Task: estimate the LDA result for Co2MnSn (space group Fm-3m, cubic) (under biaxial strain of +1.5% in the (001) plane).
Answer: near-Fermi-level density of states (DOS, window half-width ≈ 0.2 eV) 0.362 states/eV per atom, average band velocity magnitude at E_F 4.833 10⁵ m/s, spin polarization near the Fermi level 62.64 %, largest on-site spin moment 3.005 Bohr magnetons, strain energy E_s 3.881 meV atom⁻¹ and mean biaxial stress (tension positive) 3.555 GPa
Experimentally, unstrained Co2MnSn (L2_1, Fm-3m) has an ordered moment of 4 μB (for Mn).

Q: What does SCAN give for FeNb2V3 (space group R-3m, rhombohedral) (under biaxial strain of -1.5% in the (0001) plane)?
A: The near-Fermi-level density of states (DOS, window half-width ≈ 0.2 eV) is 0.883 states/eV per atom.